Calculated properties

crystal  symmetry  case  method  remark  result
orthorhombic SnSi  Pmma  (100) facet, slab thickness 6.4 Å, H-passivated  PBEsol  -  slab thickness between the outermost non-H nuclei 4.412 Å; shortest distance between non-H atoms 2.351 Å
PtGe2  Pnnm  (010) surface, 9.3 Å film  PBEsol  -  E_surf 1.34 J/m²
hexagonal Ag₃Zn  P6₃/mmc  (0001) facet, film 11.6 angstroms in thickness  r2SCAN+D4  doubtful: it includes the strain energy of another functional's geometry  E_surf 1.11 J/m²
alpha-PbF2  Pnma  (001) surface, 15.7 Å film  HSE06@PBE  -  E_vac − E_CBM 1.93 eV
monoclinic Cu₆Ni  C2/m  -  PBE  -  a-axis lattice constant 8.450 Å; length of lattice vector b 2.557 Å; cell length c 7.625 Å; ρ 8.912 g/cm³; ⟨d_NN⟩ 2.529 Å; ∠(a, c) of the conventional cell 95.60 °
orthorhombic Al₃InCu₂  Fmm2  (110) facet, film 8.6 angstroms in thickness  PBEsol  -  E_surf 1.06 J/m²
tetragonal Al₂AgCo  P4/mmm  neutral Va_Co, 32-atom supercell, referenced to the pure elements  SevenNet-l3i5 (machine-learned potential)  -  defect formation enthalpy ΔH_f 1.15 eV
trigonal ZnMg₂O₃  P3̄m1  Cu_Mg (site 3 of 3), 1 of 16 replaced  HSE06+D3(BJ)  -  theoretical largest spacing between adjacent energy levels near the Fermi level 2.180 eV; theoretical energy of the lowest unoccupied state relative to the highest occupied state 0.000 eV; M_tot per cell 1 μ_B; largest local spin magnetic moment μ_spin 0.625 μ_B